crystal; system; theory; remark; result
a free-standing (011) film of 6 cation layers cut from polar orthorhombic (Pca21) ZrO2; polar axis c, with 1 × (F⁻ added on the positive face and O replaced by F on the negative face) per 38 Å² cell; r2SCAN+rVV10; not checked against measurements; "average metal–fluorine bond distance for F bonded to 2 cations at the negatively poled surface 2.21 Å; mean Bader charge qB of fluorine with 2 cation neighbours at the negatively polarised face -0.79 e; average metal–oxygen bond distance for O bonded to 2 cations at the negatively poled surface 2.03 Å; mean Bader charge qB of oxygen with 2 cation neighbours at the negatively polarised face -1.27 e; average metal–oxygen bond distance for O bonded to 3 cations at the negatively poled surface 2.12 Å; mean Bader charge qB of oxygen with 3 cation neighbours at the negatively polarised face -1.31 e"
free-standing (111) slab of polar orthorhombic (Pca21) HfO₂ with 2 cation layers; c-axis polarization, per 45 Å² cell: 1 extra F⁻ on the positive side, 1 F in place of O on the negative side; r2SCAN+rVV10; not checked against measurements; "average metal–fluorine bond distance for F bonded to 2 cations at the negatively poled surface 2.16 Å; mean Bader charge qB of fluorine with 2 cation neighbours at the negatively polarised face -0.78 e; average metal–oxygen bond distance for O bonded to 2 cations at the negatively poled surface 1.99 Å; mean Bader charge qB of oxygen with 2 cation neighbours at the negatively polarised face -1.26 e; average metal–oxygen bond distance for O bonded to 3 cations at the negatively poled surface 2.14 Å; mean Bader charge qB of oxygen with 3 cation neighbours at the negatively polarised face -1.33 e"
free-standing (100) slab of polar orthorhombic (Pca21) Hf₀.₅Zr₀.₅O₂ with 6 cation layers; polar axis [001], Hf planes alternating with Zr planes, O → 2 F substitution at a coverage of 1 per 26 Å² on each surface; r2SCAN+rVV10; not checked against measurements; "mean bond length of fluorine with 2 cation neighbours on the positively polarised face 2.12 Å; average Bader charge on F atoms bonded to 2 cations at the positively polarized surface -0.76 e; mean bond length of oxygen with 2 cation neighbours on the positively polarised face 1.95 Å; average Bader charge on O atoms bonded to 2 cations at the positively polarized surface -1.17 e; mean bond length of oxygen with 3 cation neighbours on the positively polarised face 2.13 Å; average Bader charge on O atoms bonded to 3 cations at the positively polarized surface -1.34 e"